Calculated properties

- IrSnTe4 (C2): r2SCAN volumetric mass density 8.042 g/cc, mean nearest-neighbour (NN) spacing 2.745 Å, a-axis lattice constant 14.34 Å, b lattice parameter 8.262 Å, length of lattice vector c 13.49 Å, conventional-cell β 121.9 degrees
- gold(III) chloride (AuCl3) (P2_1/c): LDA theoretical electronic band gap 1.16 eV
- GaAlNSb (Pmc2_1): HSE06 theoretical electronic band gap 0.00 eV
- CaCo2Ga2 (I4/mmm): PBEsol (remark: without LO-TO splitting) top zone-centre optical mode 292 cm⁻¹
- ordered Cd0.8Zn0.2S0.2Te0.8 (R3m): PET-OMAD-S (machine-learned potential) G_VRH 15.32 GPa, isotropic Young's modulus in the Voigt–Reuss–Hill (VRH) scheme 41.18 GPa, second-order elastic constant C11 67.69 GPa, second-order elastic constant C12 32.50 GPa, second-order elastic constant C13 29.79 GPa, second-order elastic constant C33 76.76 GPa
- Al4SiO4 (Cmc2_1): r²SCANh theoretical electronic band gap 3.90 eV
- VTi2Si2C5 (P3m1): HSE06 (remark: doubtful: the run may have ended in a false, metastable or unconverged electronic or spin state) electronic DOS in a window of about ±0.2 eV centered on the Fermi energy 0.200 states/eV per atom, spin polarisation near the Fermi level 79.24 %, largest local magnetic moment (spin contribution) 0.438 μB
- Gd4BiSbC4 (P4/mmm): HSE06 theoretical electronic band gap 0.00 eV
- PbSi4 (Imm2): r2SCAN electronic DOS in a window of about ±0.2 eV centered on the Fermi energy 0.053 states/eV per atom, G_VRH 49.92 GPa, isotropic Young's modulus in the Voigt–Reuss–Hill (VRH) scheme 122.1 GPa, Poisson's ratio (Voigt–Reuss–Hill average) 0.223, vL (polycrystal) 5.554 km/s, transverse wave speed cT in a polycrystalline solid 3.314 km/s
- PtCo5Al6 (Cmmm), at 4 GPa: r2SCAN a-axis lattice constant 4.032 Å, b lattice parameter 12.10 Å, length of lattice vector c 5.739 Å, volumetric mass density 7.731 g/cc, mean nearest-neighbour (NN) spacing 2.430 Å, shortest Co–X distance (X in the first shell) 2.412 Å
- Na3NiO2 (P42/mnm), spins alternating (001) planes: PBEsol V/N 15.3 A^3/atom
- WZn12 (Im-3): r²SCAN+rVV10 electronic DOS in a window of about ±0.4 eV centered on the Fermi energy 0.266 states/eV per atom
- ordered Mg0.25Hg0.5Zn0.25Te (R3m), R3m order with 20% unlike pairs: mBEEF (remark: doubtful: it includes the strain energy of another functional's geometry) E − E(R3m order, 40% unlike pairs) 1.058 meV per atom
- pyrochlore indium germanate: HSE06 theoretical direct band gap 3.195 eV [expt.: In2Ge2O7 (C2/m): band gap = 4.43 eV]
- Sn4GeSi3 (P3m1), at 2 GPa: r2SCAN electronic DOS in a window of about ±0.2 eV centered on the Fermi energy 0.225 states/eV per atom
- Tl2FeSe2 (Ibam): r2SCAN (remark: not the ground state) theoretical electronic band gap 0.46 eV
- Ca3Ni2O6 (R-3c): PBEsol (remark: doubtful) harmonic mean of the directional hole effective masses 3.831 m₀
- Ca2NiCu3Ga4 (P-4m2): MACE-MPA-0 (machine-learned potential) G_VRH 17.86 GPa, isotropic Young's modulus in the Voigt–Reuss–Hill (VRH) scheme 48.98 GPa, second-order elastic constant C11 95.96 GPa, second-order elastic constant C12 30.53 GPa, second-order elastic constant C13 58.13 GPa, second-order elastic constant C33 90.93 GPa
- Ba3SSe2 (P-3m1): TASK theoretical electronic band gap 3.45 eV
- RhCo6Pt (P-6m2): PET-OMat-S (machine-learned potential) (remark: without LO-TO splitting) top zone-centre optical mode 253 cm⁻¹
- In3Al3Se2Te4 (Cm), +0.5% biaxial strain in the (001) plane: rev-vdW-DF2 theoretical direct band gap 0.986 eV
- CaCoCu4O6 (Pmm2): PBEsol electronic DOS in a window of about ±0.4 eV centered on the Fermi energy 0.551 states/eV per atom, spin polarisation near the Fermi level -25.30 %, largest local magnetic moment (spin contribution) 2.371 μB
- Ir2NiCu2Al5 (Cm): PBEsol formation energy from the elements -0.51 eV per atom
- TiRu2Al5 (Cm): HSE12s theoretical electronic band gap 0.00 eV
- C14 TiCr2 (P63/mmc), at 6 GPa: HSE06 electronic DOS in a window of about ±0.4 eV centered on the Fermi energy 0.427 states/eV per atom
- CeS (Fm-3m): WC electronic DOS in a window of about ±0.2 eV centered on the Fermi energy 2.904 states/eV per atom, mean Fermi speed 1.065 10⁵ m/s, G_VRH 50.96 GPa, isotropic Young's modulus in the Voigt–Reuss–Hill (VRH) scheme 130.2 GPa, second-order elastic constant C11 261.9 GPa, second-order elastic constant C12 15.02 GPa
- Sr4Au3Sb (I4/mmm): PET-MAD-S 1.6 (machine-learned potential) second-order elastic constant C44 21.80 GPa, Poisson's ratio (Voigt–Reuss–Hill average) 0.250, vL (polycrystal) 3.064 km/s, transverse wave speed cT in a polycrystalline solid 1.768 km/s, Debye temperature from elastic wave velocities 190.2 K
- Y3Ni4Pb4 (Immm): r2SCAN formation energy from the elements -0.35 eV per atom
- AuSi4P2 (C2/m): SevenNet-0 (machine-learned potential) formation energy from the elements -0.05 eV per atom
- Ca2AgBiS4 (P2/m): optPBE-vdW harmonic mean of the directional hole effective masses 0.574 m₀
- Rb2LiCrI6 (P-3m1): HSE06 formation energy from the elements -1.27 eV per atom
- 2H delafossite silver aluminate, +4.5% shear strain between [0001] and [11-20]: r2SCAN (remark: doubtful: two programs disagree under PBEsol) harmonic mean of the directional hole effective masses 6.545 m₀